Q: What does harmonic transition-state theory on rev-vdW-DF2 give for MoOBr* → MoBr* + O* on the Mo/Si-terminated (110) surface of tetragonal MoSi2 (remark: this method missed its lab check on barriers; the saddle has no imaginary mode on a rigid slab)?
A: The log10 of the forward rate constant in s⁻¹ (200 °C) is -0.7, the log10 of the forward rate constant in s⁻¹ (300 °C) is 1.6, the log10 of the forward rate constant in s⁻¹ (400 °C) is 3.3 and the log10 of the backward rate constant in s⁻¹ (300 °C, per site at unit coverages) is 8.3.

Task: estimate the harmonic transition-state theory on optB88-vdW//rev-vdW-DF2 result for cyclo[CH2CH2CH2CH2CH2CH2CHCH]* → cyclo[CH2CH2CH2CHCH2CH2CHCH]* + H* on Rh(100) (remark: the same calculation in rev-vdW-DF2 missed its lab check on barriers).
Answer: log10 of the forward rate constant in s⁻¹ (200 °C) 6.2, log10 of the forward rate constant in s⁻¹ (300 °C) 7.2, log10 of the forward rate constant in s⁻¹ (400 °C) 8.0, log10 of the backward rate constant in s⁻¹ (300 °C, per site at unit coverages) 7.4 and log10 of the reaction probability per collision from the gas (300 °C) 0.0

Task: estimate the harmonic transition-state theory on RPBE//rev-vdW-DF2 result for the reaction Ru(acac)2(CO)2* → Ru(CH3C(O)CHC(CH2)O)(acac)(CO)2* + H* on Ru(10-15) (acac: acetylacetonate) (remark: the barrier may be far too high, as the path may not begin at the reactant's lowest pose).
Answer: log10 of the forward rate constant in s⁻¹ (200 °C) 2.2, log10 of the forward rate constant in s⁻¹ (300 °C) 3.9 and log10 of the forward rate constant in s⁻¹ (400 °C) 5.2

Q: What does harmonic transition-state theory on optB88-vdW//rev-vdW-DF2 give for CH3CH(CH3)OH* dissociating to CH3CH(CH2)OH* + H* on Ir(111) at 2.5 Me-amd/nm² (1.61 nm² cell, Me-amd: N,N'-dimethylacetamidinate) (remark: the same calculation in rev-vdW-DF2 missed its lab check on clean surfaces' barriers; may be too fast, as any rise to the separated fragments isn't counted)?
A: The log10 of the forward rate constant in s⁻¹ (200 °C) is 1.1, the log10 of the forward rate constant in s⁻¹ (300 °C) is 3.0 and the log10 of the forward rate constant in s⁻¹ (400 °C) is 4.4.

Task: estimate the harmonic transition-state theory on r2SCAN+rVV10//rev-vdW-DF2 result for the reaction HI* → H* + I* on Mo(110) precovered with 2.3 acac per nm² (1.75 nm² cell, acac: acetylacetonate) (remark: the same calculation in rev-vdW-DF2 missed its lab check on clean surfaces' barriers; the layer has a lower arrangement that the search missed; the saddle is mainly another motion than the bond's breaking).
Answer: log10 of the forward rate constant in s⁻¹ (200 °C) 9.2, log10 of the forward rate constant in s⁻¹ (300 °C) 9.8 and log10 of the forward rate constant in s⁻¹ (400 °C) 10.3

Task: estimate the harmonic transition-state theory on r2SCAN+rVV10//rev-vdW-DF2 result for the reaction Al(CH3CH(CH2)CH3)3* + RuCl4* → Al(CH3CH(CH2)CH3)3Cl* + RuCl3* on Al-terminated RuAl(100) (remark: the same calculation in rev-vdW-DF2 missed its lab check on barriers; a lower minimum lies just before the saddle; further bonds break past the saddle).
Answer: log10 of the forward rate constant in s⁻¹ (200 °C, per site at unit coverages) 8.3, log10 of the forward rate constant in s⁻¹ (300 °C, per site at unit coverages) 9.0 and log10 of the forward rate constant in s⁻¹ (400 °C, per site at unit coverages) 9.5

Task: estimate the harmonic transition-state theory on rev-vdW-DF2 result for the reaction AlCpI2* → AlCpI* + I* on Al/Rh-terminated RhAl(110) (remark: this method missed its lab check on barriers; an adsorbate's ring lies on the surface, and has nearly left its metal).
Answer: log10 of the forward rate constant in s⁻¹ (200 °C) 11.3, log10 of the forward rate constant in s⁻¹ (300 °C) 11.5, log10 of the forward rate constant in s⁻¹ (400 °C) 11.7 and log10 of the backward rate constant in s⁻¹ (300 °C, per site at unit coverages) 6.8

Q: What does harmonic transition-state theory on optB88-vdW//rev-vdW-DF2 give for the reaction Al(iPr-amd)(C2H5)* → Al(C2H5)* + iPr-amd* on Al-terminated NiAl(100) (iPr-amd: N,N'-diisopropylacetamidinate) (remark: the same calculation in rev-vdW-DF2 missed its lab check on barriers; DFT didn't follow the whole path)?
A: The log10 of the forward rate constant in s⁻¹ (200 °C) is 3.4, the log10 of the forward rate constant in s⁻¹ (300 °C) is 5.1, the log10 of the forward rate constant in s⁻¹ (400 °C) is 6.4 and the log10 of the backward rate constant in s⁻¹ (300 °C, per site at unit coverages) is -0.2.

Task: estimate the harmonic transition-state theory on RPBE//rev-vdW-DF2 result for MoP(PF3)* → Mo(PF3)* + P* on the Mo/N-terminated β-Mo2N(001) surface (remark: the saddle has no imaginary mode on a rigid slab; the barrier may be too low, as DFT didn't follow the whole path).
Answer: log10 of the forward rate constant in s⁻¹ (200 °C) 5.5, log10 of the forward rate constant in s⁻¹ (300 °C) 6.8, log10 of the forward rate constant in s⁻¹ (400 °C) 7.7 and log10 of the backward rate constant in s⁻¹ (300 °C, per site at unit coverages) 6.4

Q: What does harmonic transition-state theory on rev-vdW-DF2 give for the splitting of adsorbed HCHO into adsorbed HCO and one hydrogen adatom on the nitrogen-terminated (10-11) plane of epsilon-phase TaN (remark: this method missed its lab check on barriers)?
A: The log10 of the forward rate constant in s⁻¹ (200 °C) is 7.3, the log10 of the forward rate constant in s⁻¹ (300 °C) is 8.3, the log10 of the forward rate constant in s⁻¹ (400 °C) is 9.0, the log10 of the backward rate constant in s⁻¹ (300 °C, per site at unit coverages) is 1.5 and the log10 of the reaction probability per collision from the gas (300 °C) is 0.0.

Q: What does harmonic transition-state theory on rev-vdW-DF2 give for the reaction Cu(acac)2* → Cu(acac)* + acac* on Al-terminated θ-CuAl2(001) precovered with 1.1 acac per nm² (1.83 nm² cell, acac: acetylacetonate) (remark: this method missed its lab check on clean surfaces' barriers; it may split as it lands; the saddle has no imaginary mode on a rigid slab; may be too fast, as any rise to the separated fragments isn't counted)?
A: The log10 of the forward rate constant in s⁻¹ (200 °C) is 11.7, the log10 of the forward rate constant in s⁻¹ (300 °C) is 11.8 and the log10 of the forward rate constant in s⁻¹ (400 °C) is 11.9.

Task: estimate the harmonic transition-state theory on optB88-vdW//rev-vdW-DF2 result for the reaction Al(CH3CH(CH2)CH3)3* → Al(CH3CH(CH2)CH3)2* + CH3CH(CH2)CH3* on Al/Sc-terminated Al3Sc(111) precovered with 6.9 Br per nm² (2.03 nm² cell) (remark: the same calculation in rev-vdW-DF2 missed its lab check on clean surfaces' barriers; may be too fast, as any rise to the separated fragments isn't counted).
Answer: log10 of the forward rate constant in s⁻¹ (200 °C) -0.5, log10 of the forward rate constant in s⁻¹ (300 °C) 1.6, log10 of the forward rate constant in s⁻¹ (400 °C) 3.0 and log10 of the reaction probability per collision from the gas (300 °C, if the layer doesn't block it) -7.7

Q: What does harmonic transition-state theory on r2SCAN+rVV10//rev-vdW-DF2 give for SiH3N(CH3)2* → N(CH3)2* + SiH3* on HfSi(210) (Si-term., b < c < a) (remark: the same calculation in rev-vdW-DF2 missed its lab check on barriers)?
A: The log10 of the forward rate constant in s⁻¹ (200 °C) is 6.7, the log10 of the forward rate constant in s⁻¹ (300 °C) is 7.8, the log10 of the forward rate constant in s⁻¹ (400 °C) is 8.6, the log10 of the backward rate constant in s⁻¹ (300 °C, per site at unit coverages) is 7.6 and the log10 of the reaction probability per collision from the gas (300 °C) is 0.0.

Task: estimate the harmonic transition-state theory on RPBE//rev-vdW-DF2 result for the reaction iPr-amd* → CH3CH(CH3)NCCH3* + CH3CH(CH3)N* on Ni/Si-terminated NiSi(010) (axes b < a < c) (iPr-amd: N,N'-diisopropylacetamidinate) (remark: may include a sideways shift of the top layer, which this method favours).
Answer: log10 of the forward rate constant in s⁻¹ (200 °C) 3.2, log10 of the forward rate constant in s⁻¹ (300 °C) 4.8, log10 of the forward rate constant in s⁻¹ (400 °C) 6.0 and log10 of the backward rate constant in s⁻¹ (300 °C, per site at unit coverages) -2.9

Task: estimate the harmonic transition-state theory on optB88-vdW//rev-vdW-DF2 result for the surface reaction CH3O_ads → CH3_ads + O_ads on HfN(100), Hf/N termination (remark: the same calculation in rev-vdW-DF2 missed its lab check on barriers).
Answer: log10 of the forward rate constant in s⁻¹ (200 °C) -7.4, log10 of the forward rate constant in s⁻¹ (300 °C) -4.0, log10 of the forward rate constant in s⁻¹ (400 °C) -1.6 and log10 of the backward rate constant in s⁻¹ (300 °C, per site at unit coverages) -10.4

Q: What does harmonic transition-state theory on optB88-vdW//rev-vdW-DF2 give for the dissociation of adsorbed HCN into adsorbed CN and H on Al/Co-terminated CoAl(110) with 14.3 preadsorbed Al atoms per nm² (0.91 nm² cell) (remark: the same calculation in rev-vdW-DF2 missed its lab check on clean surfaces' barriers)?
A: The log10 of the forward rate constant in s⁻¹ (200 °C) is -1.0, the log10 of the forward rate constant in s⁻¹ (300 °C) is 1.7, the log10 of the forward rate constant in s⁻¹ (400 °C) is 3.5, the log10 of the backward rate constant in s⁻¹ (300 °C, per site at unit coverages) is -0.9 and the log10 of the reaction probability per collision from the gas (300 °C) is -0.4.

Task: estimate the harmonic transition-state theory on optB88-vdW//rev-vdW-DF2 result for the reaction SiBr* → Br* + Si* on Si-terminated ZrSi2(021) (axes c < a < b) (remark: the same calculation in rev-vdW-DF2 missed its lab check on barriers).
Answer: log10 of the forward rate constant in s⁻¹ (200 °C) 7.8, log10 of the forward rate constant in s⁻¹ (300 °C) 8.7, log10 of the forward rate constant in s⁻¹ (400 °C) 9.2 and log10 of the backward rate constant in s⁻¹ (300 °C, per site at unit coverages) 4.3

Q: What does harmonic transition-state theory on r2SCAN+rVV10//rev-vdW-DF2 give for the reaction NH2* + O* → NH* + OH* on Al-terminated Ni2Al3(10-11) (remark: the same calculation in rev-vdW-DF2 missed its lab check on barriers)?
A: The log10 of the forward rate constant in s⁻¹ (200 °C, per site at unit coverages) is 0.6, the log10 of the forward rate constant in s⁻¹ (300 °C, per site at unit coverages) is 2.7, the log10 of the forward rate constant in s⁻¹ (400 °C, per site at unit coverages) is 4.2 and the log10 of the backward rate constant in s⁻¹ (300 °C, per site at unit coverages) is 8.6.

Task: estimate the harmonic transition-state theory on rev-vdW-DF2 result for the reaction SiH2Cl2* → SiH2Cl* + Cl* on Si-terminated CoSi2(111) precovered with 3.6 CO per nm² (1.12 nm² cell) (remark: this method missed its lab check on clean surfaces' barriers).
Answer: log10 of the forward rate constant in s⁻¹ (200 °C) 3.4, log10 of the forward rate constant in s⁻¹ (300 °C) 4.9, log10 of the forward rate constant in s⁻¹ (400 °C) 5.9, log10 of the backward rate constant in s⁻¹ (300 °C, per site at unit coverages) 2.4 and log10 of the reaction probability per collision from the gas (300 °C, if the layer doesn't block it) -7.3

Task: estimate the harmonic transition-state theory on rev-vdW-DF2 result for dissociation of adsorbed Al(CH3)2Br into Al(CH3)2* and Br* on Al-terminated ZrAl3(110) (D0₂₃ structure) (remark: this method missed its lab check on barriers).
Answer: log10 of the forward rate constant in s⁻¹ (200 °C) 12.0, log10 of the forward rate constant in s⁻¹ (300 °C) 12.0, log10 of the forward rate constant in s⁻¹ (400 °C) 12.1, log10 of the backward rate constant in s⁻¹ (300 °C, per site at unit coverages) 11.3 and log10 of the reaction probability per collision from the gas (300 °C) 0.0

Task: estimate the harmonic transition-state theory on optB88-vdW//rev-vdW-DF2 result for the reaction cyclo[C(CH3)(SiH)CHCHCHCH]* → cyclo[C(CH3)(Si)CHCHCHCH]* + H* on Sc/Si-terminated ScSi(010) (axes c < a < b) (remark: the same calculation in rev-vdW-DF2 missed its lab check on barriers).
Answer: log10 of the forward rate constant in s⁻¹ (200 °C) 9.1, log10 of the forward rate constant in s⁻¹ (300 °C) 9.9, log10 of the forward rate constant in s⁻¹ (400 °C) 10.4 and log10 of the backward rate constant in s⁻¹ (300 °C, per site at unit coverages) 8.1

Q: What does harmonic transition-state theory on r2SCAN+rVV10//rev-vdW-DF2 give for CH3N* dissociating to CH2N* + H* on Al/Cu-terminated η2-CuAl(001) (b < c < a) (remark: the same calculation in rev-vdW-DF2 missed its lab check on barriers)?
A: The log10 of the forward rate constant in s⁻¹ (200 °C) is 9.5, the log10 of the forward rate constant in s⁻¹ (300 °C) is 10.0, the log10 of the forward rate constant in s⁻¹ (400 °C) is 10.4 and the log10 of the backward rate constant in s⁻¹ (300 °C, per site at unit coverages) is 11.1.